Simulation summary

Crystal & Space group & System & lab value & Functional & Remark & Result \\
\hline
Ba4TiSn2RuO12 & R-3m & - & - & DFT (r2SCAN) & - & ρ 6.525 g/cm³; average nearest-neighbor distance 2.173 Å; unit-cell parameter a 5.832 Å; unit-cell parameter c 29.23 Å; average of the 6 shortest interatomic distances from the Ti site 1.972 Å \\
YGeTaO6 & P-31c & in the unit cell of YTiTaO6 & - & hybrid DFT (HSE06) & - & theoretical Eg (direct) 5.073 eV \\
TiCoGe & P63mc & - & - & DFT-PBEsol & - & volume 14 Å3/atom \\
CaLaY2Te4 & Cmmm & - & - & DFT (r2SCAN) & - & electronic density of states near the Fermi level (within about 0.4 eV) 0.551 states/eV per atom; relative energy vs. P2/m ordering 20.68 meV/atom \\
TiCoPtCu & Pmmm & at 6 GPa & - & LDA+SOC & - & volume 12 Å3/atom \\
Hf4O4TeS3 & I4mm & I4mm site ordering, fraction of unlike pairs = 43% & - & rev-vdW-DF2 & - & relative energy taking the I4mm atomic ordering with 57% unlike-species pairs as zero -0.002 meV/atom \\
Sc2AsBi & P4/mmm & - & - & MACE-MPA-0 (machine-learned potential) & - & B0 70 GPa \\
FePt6Cd & P4/mmm & - & - & SevenNet-l3i5 (machine-learned potential) & - & lowest ω_opt(Γ) (< 0 if imaginary) 79.97 cm-1 \\
Nb3Si5C8 & P3m1 & +2.4% strain along the [1-100] axis, no transverse cell relaxation & - & DFT (r2SCAN) & - & electronic density of states near the Fermi level (within about 0.4 eV) 0.322 states/eV per atom; elastic strain energy 8.227 meV/atom; applied uniaxial stress (σ > 0 for tension) 9.244 GPa \\
Cs4Au2AsP & Amm2 & -1.6% uniaxial strain along [100] & - & hybrid DFT (HSE06) & - & theoretical Eg (direct) 1.473 eV; hole conductivity effective mass (directional harmonic mean) 0.944 m_0 \\
Co2RhAl4 & R-3m & - & - & PET-OMat-S (machine-learned potential) & without LO-TO splitting & top zone-centre optical mode 364 cm-1 \\
CoPtNi2Al4 & I4mm & - & - & hybrid DFT (HSE06) & - & electronic density of states near the Fermi level (within about 0.2 eV) 0.330 states/eV per atom; c11 305.4 GPa; c12 90.71 GPa; c13 151.8 GPa; c33 232.4 GPa; c44 116.9 GPa \\
LiZrCoSi & P-43m & - & - & optB86b-vdW & doubtful: it includes the strain energy of another functional's geometry & enthalpy of formation -0.4 eV per atom \\
potassium oxide & Pnma & - & K2O (anti-fluorite, Fm-3m): formation enthalpy -86.4 kcal/mol (298 K) & DFT-PBEsol & - & enthalpy of formation -1.1 eV per atom \\
Cu4Zn3 & I4/mmm & - & - & MACE-MPA-0 (machine-learned potential) & without LO-TO splitting & top zone-centre optical mode 199 cm-1 \\
VPdPt & Fmm2 & - & - & DFT (r2SCAN) & - & volume 14 Å3/atom \\
CrB-type niobium monoboride & - & +2% (010) biaxial strain & - & PET-MAD-S 1.6 (machine-learned potential) & - & elastic strain energy 15.67 meV/atom; ⟨σ∥⟩ (tension positive) 10.82 GPa \\
Sr6Pt2Au & P-31m & - & - & BLYP & - & electronic density of states near the Fermi level (within about 0.2 eV) 0.536 states/eV per atom \\
MgGaF5 & P-1 & - & - & PET-MAD-S 1.6 (machine-learned potential) & - & Hill-averaged shear modulus GH 29.97 GPa; isotropic Young's modulus in the Voigt–Reuss–Hill (VRH) scheme 71.90 GPa; VRH Poisson's ratio 0.200; longitudinal acoustic velocity (polycrystalline average) 4.651 km s⁻¹; transverse sound velocity vt of the polycrystalline aggregate 2.850 km s⁻¹; Debye temperature from elastic constants 407.4 K \\
Pd2TeSeO6 & Cm & uniaxial strain ε = +2% along [010] & - & PBE0 & - & theoretical Eg (direct) 3.481 eV \\
CaPbSeO6 & P312 & - & - & DFT-PBEsol & - & c33 108.0 GPa; c44 37.92 GPa; VRH Poisson's ratio 0.303; longitudinal acoustic velocity (polycrystalline average) 5.165 km s⁻¹; transverse sound velocity vt of the polycrystalline aggregate 2.746 km s⁻¹; Debye temperature from elastic constants 386.3 K \\
Cs2H2Te & C2/c & +1% (010) biaxial strain & - & MS-PBEl & - & elastic strain energy 0.351 meV/atom; ⟨σ∥⟩ (tension positive) 0.069 GPa \\
B4 magnesium selenide & - & uniaxial strain ε = -2.25% along [1-100] & - & DFT-PBEsol & - & static εr 7 \\
D022 niobium trialuminide & - & +2.25% shear deformation between [100] and [001] & - & DFT (LDA) & - & electronic density of states near the Fermi level (within about 0.2 eV) 0.160 states/eV per atom; mean Fermi velocity ⟨vF⟩ 2.934 10⁵ m/s; elastic strain energy 2.722 meV/atom; τ_shear 2.537 GPa \\
Co2Ni3Si10 & Immm & -1.2% (001) biaxial strain & - & DFT (r2SCAN) & - & volume 12 Å3/atom \\
CuGaSeTe & R3m & - & - & HSE06+D3(BJ) & - & volume 23 Å3/atom \\
MgZn2Cl6 & C2/m & - & - & hybrid DFT (HSE06) & doubtful & hole conductivity effective mass (directional harmonic mean) 1.414 m_0 \\
Sc3PtAu2 & P4/mmm & - & - & DFT (r2SCAN) & - & ρ 10.64 g/cm³; average nearest-neighbor distance 2.889 Å; unit-cell parameter a 3.361 Å; unit-cell parameter c 9.997 Å; average of the 8 shortest interatomic distances from the Au site 2.928 Å \\
La3Te4 & I-43d & uniaxial strain ε = -2% along [110] & - & DFT (r2SCAN) & - & ρ 6.767 g/cm³; average nearest-neighbor distance 3.256 Å; distance from tellurium to the closest atom in its first coordination shell 3.249 Å; longest Te bond length in the first coordination shell 3.704 Å; mean transverse strain ε_trans 0.626 % \\
Pb2SnSe3 & P-3m1 & - & - & DFT (r2SCAN) & - & ρ 7.410 g/cm³; average nearest-neighbor distance 3.053 Å; unit-cell parameter a 4.331 Å; unit-cell parameter c 10.62 Å; average of the 6 shortest interatomic distances from the Se site 3.064 Å \\
As2S2Se & R3m & +0.5% (0001) biaxial strain & - & HLE17 & - & theoretical Eg (direct) 1.146 eV \\
MnFe2Ga & P4/mmm & - & - & PET-OMat-S (machine-learned potential) & not the ground state & enthalpy of formation -0.1 eV per atom \\